{"compound": "Sn3SiO8", "space_group": "C2", "method": "vdW-DF2", "mixing energy relative to SnO2 and SiO2 in the I-4 structure [meV atom⁻¹]": 13.24}
{"compound": "SnSiO4", "space_group": "P1", "method": "vdW-DF-C09", "remark": "doubtful: it includes the strain energy of another functional's geometry", "mixing energy relative to SnO2 and SiO2 in the I-4 structure [meV atom⁻¹]": 2.022}